Simulation summary

Compound	Symmetry	Method	Remark	Result
Mn₃PtN antiperovskite	-	DFT (PBEsol)	not the ground state	density of states within about 0.2 eV of the Fermi level 1.252 states/eV per atom; spin polarisation near the Fermi level 27.23 %; largest spin moment on one atom 2.151 μB
CsRbSe	P4/nmm, No. 129	hybrid DFT (HSE06)	-	energy of formation -1.1 eV/atom